formula; system; functional; remark; result
amorphous InGaZnO4; "In atom (with a share of the trapped electrons; neighbours O at 2.20, 2.20, 2.21 and 2.29 Å; nearest metal Zn at 2.64 Å; 1.67 Å from the defect) at an O vacancy (charge 0; the missing O was bonded to 1 In, 1 Ga and 2 Zn; nearest metals In at 1.7 Å, Zn at 1.9 Å, Zn at 2.1 Å, Ga at 2.6 Å and In at 3.3 Å)"; DFT-r2SCAN; "such values missed their lab check, which had only other elements; a learned potential made the glass"; "quadrupole coupling C_Q of ¹¹⁵In -154 MHz; field-gradient asymmetry η 0.52"
amorphous 2:3:1 indium-gallium-zinc oxide; In atom (bonded to 6 O at 2.08 to 2.37 Å), pristine structure from quench run 2; DFT-r2SCAN; "such values missed their lab check, which had only other elements; a learned potential made the glass"; "quadrupole coupling C_Q of ¹¹⁵In 197 MHz; field-gradient asymmetry η 0.78"
amorphous In2O3 (a-In2O3); "In atom (bonded to 5 O; 3.44 Å from the defect) at interstitial H (charge -1; as H on metal; nearest metals In at 1.8 Å, In at 1.9 Å, In at 3.2 Å, In at 3.3 Å and In at 3.4 Å)"; LAK on r2SCAN geometries; "such values missed their lab check, which had only other elements; a learned potential made the glass; usually not the lowest form at this charge; includes a lasting rearrangement of the glass"; quadrupole coupling C_Q of ¹¹⁵In -217 MHz
amorphous 2:1:1 indium-gallium-zinc oxide; "In atom (with a share of the trapped electrons; neighbours O at 2.12, 2.18, 2.20 and 2.33 Å; nearest metal In at 2.98 Å; 1.92 Å from the defect) at an O vacancy (charge 0; the missing O was bonded to 4 In; nearest metals In at 1.7 Å, In at 1.9 Å, In at 2.4 Å, In at 2.7 Å and In at 3.6 Å)"; HSE06 on r2SCAN geometries; "such values missed their lab check, which had only other elements; a learned potential made the glass; the sign means little, as η is near 1"; "quadrupole coupling C_Q of ¹¹⁵In 136 MHz; field-gradient asymmetry η 0.91"
amorphous In-Ga-Zn oxide (In:Ga:Zn = 3:1:2); "In atom (bonded to 5 O; to 6 O without the defect; 2.37 Å from the defect) at an O vacancy (charge 0; the missing O was bonded to 3 In and 1 Zn; nearest metals Zn at 1.5 Å, In at 2.0 Å, In at 2.4 Å, In at 2.7 Å and In at 3.4 Å)"; DFT-r2SCAN; "such values missed their lab check, which had only other elements; a learned potential made the glass; includes a lasting rearrangement of the glass"; "quadrupole coupling C_Q of ¹¹⁵In 342 MHz; field-gradient asymmetry η 0.27"
indium gallium oxide (amorphous, 1 In per 1 Ga); "In atom (bonded to 6 O; 2.46 Å from the defect) at an O vacancy (charge 0; the missing O was bonded to 1 In and 2 Ga; nearest metals Ga at 1.7 Å, Ga at 1.7 Å, In at 2.5 Å, In at 2.9 Å and Ga at 3.2 Å)"; HSE06 on r2SCAN geometries; "such values missed their lab check, which had only other elements; a learned potential made the glass"; quadrupole coupling C_Q of ¹¹⁵In -323 MHz
amorphous 4:2:3 indium-gallium-zinc oxide; "In atom (bonded to 5 O and 1 H; to 5 O without the defect; 1.87 Å from the defect) at an O vacancy holding one H (charge -1; as H on metal; the missing O was bonded to 2 In and 1 Ga; nearest metals In at 1.9 Å, In at 2.1 Å, Ga at 2.9 Å, In at 3.1 Å and Ga at 3.2 Å)"; HSE06 on r2SCAN geometries; "such values missed their lab check, which had only other elements; a learned potential made the glass; it may ionize in a larger cell; metals trap two of the electrons, and in HSE06 such forms are almost never as stable as charge +1; includes a lasting rearrangement of the glass"; quadrupole coupling C_Q of ¹¹⁵In 76 MHz
indium gallium oxide (amorphous, 3 In per 1 Ga); "In atom (bonded to 6 O; 3.73 Å from the defect) at an O vacancy holding one H (charge -1; as H on metal; the missing O was bonded to 2 In and 2 Ga; nearest metals Ga at 2.0 Å, In at 2.2 Å, In at 2.4 Å, Ga at 2.5 Å and Ga at 3.3 Å)"; LAK on r2SCAN geometries; "such values missed their lab check, which had only other elements; a learned potential made the glass; it may ionize in a larger cell; metals trap two of the electrons, and in HSE06 such forms are almost never as stable as charge +1; includes a lasting rearrangement of the glass"; quadrupole coupling C_Q of ¹¹⁵In -97 MHz